With DFT-PBEsol, we obtain for ZrTiN2 (P3m1) a near-Fermi-level density of states (DOS, window half-width ≈ 0.4 eV) of 0.292 states/eV per atom.
With TPSS, we obtain for Co₄Pt₃Pd (Cmmm) a near-Fermi-level density of states (DOS, window half-width ≈ 0.4 eV) of 1.060 states/eV per atom, a spin polarization around the Fermi energy of -59.67 % and a highest spin moment of any atom of 1.874 μB.
Calculations on NbMoS₂Se₂ (P3m1) (under -0.8% of biaxial strain in the (0001) plane) with GFN1-xTB (tight binding) yield a near-Fermi-level density of states (DOS, window half-width ≈ 0.4 eV) of 0.505 states/eV per atom.
With DFT-PBEsol, we obtain for MnFeP₂ (Pmn2₁) a near-Fermi-level density of states (DOS, window half-width ≈ 0.4 eV) of 0.688 states/eV per atom, a spin polarization around the Fermi energy of -31.03 % and a highest spin moment of any atom of 0.720 μB.
Calculations on Hf2TaSi9C12 (P31m) with DFT-PBE (remark: doubtful) yield a near-Fermi-level density of states (DOS, window half-width ≈ 0.4 eV) of 0.160 states/eV per atom.
Calculations on a neutral Zr monovacancy in cubic ZrN (32-atom cell) with revPBE yield a near-Fermi-level density of states (DOS, window half-width ≈ 0.4 eV) of 0.314 states/eV per atom.
Calculations on a Cl-for-C substitution (site 1 of 4) in Ti₃Ta₂Nb₃C₄ (P3m1) (8.33% Cl) with DFT-PBEsol yield a near-Fermi-level density of states (DOS, window half-width ≈ 0.4 eV) of 0.644 states/eV per atom.
Calculations on Mg₆SnAs (Amm2) with TPSS yield a near-Fermi-level density of states (DOS, window half-width ≈ 0.4 eV) of 0.364 states/eV per atom.
With DFT-PBE, we obtain for ordered Sn₀.₅Si₀.₅C (Imm2) a near-Fermi-level density of states (DOS, window half-width ≈ 0.4 eV) of 0.329 states/eV per atom and a highest phonon frequency at q = 0 for the cell used in the calculation of 1256 cm⁻¹.
With DFT (LDA), we obtain for a Ti-for-Sc substitution (8-fold site) in Sc₅Si₃ (P6₃/mcm) (10% Ti) (remark: doubtful: the average over energy may be far from the value at the Fermi level itself, and can even change the other way) a near-Fermi-level density of states (DOS, window half-width ≈ 0.4 eV) of 0.806 states/eV per atom.
Calculations on rutile IrO₂ with r2SCAN+rVV10 yield a near-Fermi-level density of states (DOS, window half-width ≈ 0.4 eV) of 0.475 states/eV per atom.
With DFT-r2SCAN, we obtain for a neutral V-on-Nb antisite in NbVN2 (Pmm2) (32-atom cell) a near-Fermi-level density of states (DOS, window half-width ≈ 0.4 eV) of 0.155 states/eV per atom.